Computed values

formula, system, theory, remark, result
Sn segregated to the coincidence interface between Ru(0001) and Ta-terminated TaN(0001) in the WC structure, "most energetically favourable site, 1 impurity atom per 1.01 nm², cell matching 16:13, misorientation 13.9°, strain on TaN 2.2%/2.2%", r2SCAN, "an idealized interface, with no sites tried inside the TaN", shortest Sn–Ru interatomic distance involving the solute 2.65 angstrom; shortest Sn–Ta interatomic distance involving the solute 2.74 angstrom; q_Bader of the Sn solute 0.28 e; tin solute atomic volume from Voronoi analysis 15.6 Å3
gaseous W(OOSi(OSiH3)3)F5, -, ωB97X-D3(BJ), -, dipole moment 4.42 D